DFT results

crystal; space group; case; theory; remark; result
NbSi₂; No. 180; freestanding [101̄0]-oriented nanowire, 0.45 nm in diameter,, 9 atoms/cell, cell formula Nb₃Si₆, 300 K, I ∥ wire axis; RPBE on rescaled r2SCAN geometries; "not checked against measurements; partly reconstructed from the ideal cut"; "ballistic-limit conductance (chemical potential shift Δμ = -0.2 eV) 1.92 G₀; ballistic-limit conductance (chemical potential shift Δμ = -0.1 eV) 2.34 G₀; ballistic-limit conductance (chemical potential shift Δμ = +0.1 eV) 1.15 G₀; ballistic-limit conductance (chemical potential shift Δμ = +0.2 eV) 1.99 G₀"
WC; No. 187; freestanding [21̄1̄0]-oriented nanowire, 1.09 nm in diameter,, 26 atoms/cell, cell formula W₁₃C₁₃, 300 K, I ∥ wire axis; PBEsol on rescaled r2SCAN geometries; "not checked against measurements; functionals differ widely on its moments; its moments gain little, and may vanish with more k-points"; "ballistic-limit conductance (chemical potential shift Δμ = -0.2 eV) 5.71 G₀; ballistic-limit conductance (chemical potential shift Δμ = -0.1 eV) 6.58 G₀; ballistic-limit conductance (chemical potential shift Δμ = +0.1 eV) 8.29 G₀; ballistic-limit conductance (chemical potential shift Δμ = +0.2 eV) 8.90 G₀"
Cu; Fm-3m; free-standing 0.45 nm diameter [100] nanowire, 5 atoms per repeat, 300 K, current along the wire; RPBE on rescaled r2SCAN geometries; "not checked against measurements; very sensitive to the Fermi level"; "Sharvin conductance 1.59 G₀; ballistic conductance normalised to cross-sectional area 0.733 ×10¹⁵ S/m²; ratio of ballistic conductance per cross-sectional area to that of the bulk 0.697; σ/σ_bulk (same constant τ) 0.381"
Al; No. 225; freestanding [100]-oriented nanowire, 1.51 nm in diameter,, 45-atom repeat unit, axial transport at 300 K; r2SCAN meta-GGA; not checked against measurements; "Sharvin conductance 25.5 G₀; ballistic conductance normalised to cross-sectional area 1.10 ×10¹⁵ S/m²; ratio of ballistic conductance per cross-sectional area to that of the bulk 0.747; σ/σ_bulk (same constant τ) 0.615"
Al₃Ti; No. 139; freestanding [100]-oriented nanowire, 0.46 nm in diameter,, D022 structure, 4 atoms per repeat, as Al3Ti, 300 K, current along the wire; r2SCAN meta-GGA; "not checked against measurements; magnetic here, unlike the bulk, perhaps spuriously; functionals differ widely on its moments; another spin state competes"; "ballistic-limit conductance (chemical potential shift Δμ = -0.2 eV) 1.15 G₀; ballistic-limit conductance (chemical potential shift Δμ = -0.1 eV) 0.223 G₀; ballistic-limit conductance (chemical potential shift Δμ = +0.1 eV) 0.292 G₀; ballistic-limit conductance (chemical potential shift Δμ = +0.2 eV) 0.952 G₀"
Nb; Im-3m; free-standing 1.09 nm diameter [110] nanowire, 24 atoms per repeat, 300 K, current along the wire; r2SCAN meta-GGA; "not checked against measurements; magnetic here, unlike the bulk, perhaps spuriously; functionals differ widely on its moments; the k-mesh may miscount a channel"; "Sharvin conductance 7.63 G₀; ballistic conductance normalised to cross-sectional area 0.632 ×10¹⁵ S/m²; ratio of ballistic conductance per cross-sectional area to that of the bulk 0.342; σ/σ_bulk (same constant τ) 0.163; relative contribution of the higher-conductance spin channel to the ballistic conductance 50 %"
RuAl; Pm-3m; free-standing 0.8 nm diameter [110] nanowire, 16 atoms per repeat, as Al8Ru8, 300 K, current along the wire; RPBE on rescaled r2SCAN geometries; not checked against measurements; "ballistic-limit conductance (chemical potential shift Δμ = -0.2 eV) 5.18 G₀; ballistic-limit conductance (chemical potential shift Δμ = -0.1 eV) 5.42 G₀; ballistic-limit conductance (chemical potential shift Δμ = +0.1 eV) 5.81 G₀; ballistic-limit conductance (chemical potential shift Δμ = +0.2 eV) 6.73 G₀"
WSi₂; No. 139; freestanding [100]-oriented nanowire, 1.26 nm in diameter,, 30 atoms/cell, cell formula W₁₀Si₂₀, 300 K, I ∥ wire axis; PBEsol on rescaled r2SCAN geometries; not checked against measurements; "ballistic-limit conductance (chemical potential shift Δμ = -0.2 eV) 7.65 G₀; ballistic-limit conductance (chemical potential shift Δμ = -0.1 eV) 6.87 G₀; ballistic-limit conductance (chemical potential shift Δμ = +0.1 eV) 7.23 G₀; ballistic-limit conductance (chemical potential shift Δμ = +0.2 eV) 7.71 G₀"